Simulation summary

DFT-PBEsol predicts that orthorhombic ZrSc5AlAs2 in No. 38 has a formation energy of -0.73 eV/atom.
DFT-PBEsol predicts that tetragonal FrK2NbO4 in No. 121 has a formation energy of -2.20 eV/atom.
rSCAN predicts that tetragonal PdCuAsO in No. 129 (remark: doubtful: it includes the strain energy of another functional's geometry) has a formation energy of -0.36 eV/atom.
PET-OMAD-S (machine-learned potential) gives tetragonal Au7Al in No. 139 a formation energy of -0.13 eV/atom.
r²SCAN+rVV10 gives tetragonal Cs3MnCl5 in No. 140 a formation energy of -2.17 eV/atom.
DFT-PBEsol gives rhombohedral RuCo4NiIn2 in No. 166 a formation energy of 0.20 eV/atom.
DFT-r2SCAN predicts that orthorhombic NbVO4 in No. 26 has a formation energy of -2.72 eV/atom.
SevenNet-l3i5 (machine-learned potential) predicts that Pd2Sn3 in P63/mmc has a formation energy of -0.44 eV/atom.
DFT-r2SCAN gives orthorhombic WZnAl2 in No. 25 a formation energy of -0.03 eV/atom.
DFT-r2SCAN predicts that rhombohedral Sc3GaO6 in No. 146 has a formation energy of -3.39 eV/atom.
BEEF-vdW predicts that tetragonal VW8 in No. 139 has a formation energy of -0.04 eV/atom.
DFT (LDA) gives tetragonal Ni9ZnSb2 in No. 123 a formation energy of -0.20 eV/atom.